Ba$_2$TeI$_2$ [R$\bar{3}$m, No. 166] by r2SCAN+rVV10 → mass density 4.563 g/cc, average nearest-neighbor distance 3.450 Å, length of lattice vector a 5.025 Å, lattice constant c 32.75 Å, avg. NN distance at the Ba site (6 neighbors) 3.479 Å
Cr$_3$MnSn$_2$ [P4mm, No. 99] by r2SCAN → mass density 8.859 g/cc, average nearest-neighbor distance 2.547 Å, length of lattice vector a 3.062 Å, lattice constant c 8.965 Å, avg. NN distance at the Sn site (14 neighbors) 2.835 Å